First-principles data

Crystal, Symmetry, Case, Theory, Remark, Result
zirconia, No. 137, "under biaxial strain of -3.6% in the (110) plane, other dimensions fixed", BLYP, -, electron effective mass 0.78 mₑ
Pb3S2Se, No. 139, +1.5% [001] uniaxial strain, r2SCAN, -, unit-cell parameter a 4.270 angstrom; unit-cell edge length c 18.39 angstrom; density ρ 7.573 g/cm³; average nearest-neighbour interatomic distance 3.000 angstrom; shortest bond length from Se to its first coordination sphere 3.019 angstrom; d_max from Se to its first coordination shell 3.129 angstrom
AgAu4Sb, No. 187, -, revTPSS, -, calculated band gap 0.00 eV
ordered MoSe0.5S1.5, -, "2D form, +0.8% equibiaxial in-plane strain", GLLB-SC, -, calculated band gap 2.05 eV
ordered CsCuCl1.5Br1.5, No. 8, -, PBEsol, -, largest on-site spin moment 0.449 μB
Zn6S5Te, No. 8, +1% [100] uniaxial strain, PBE, -, calculated Eg (direct) 0.689 eV
BiAlPAs, No. 25, under 0.5 GPa, revTPSS, doubtful, density of states N(E) averaged over approximately EF ± 0.2 eV 0.176 states/eV per atom
ordered LiGa0.5Al0.5O2, No. 20, "(001) biaxial strain, ε = +2%", SevenNet-0+D3(BJ) (machine-learned potential), -, V/N 11.1 Å3/atom